{"formula": "AgCs₃Te", "sg": "P6₃/m", "xc": "DFT-PBEsol", "remark": "doubtful", "near-Fermi-level density of states (DOS, window half-width ≈ 0.2 eV) [states/eV per atom]": 0.345}
{"formula": "BaAuO2", "sg": "P63/mmc", "xc": "MVS", "near-Fermi-level density of states (DOS, window half-width ≈ 0.2 eV) [states/eV per atom]": 1.571}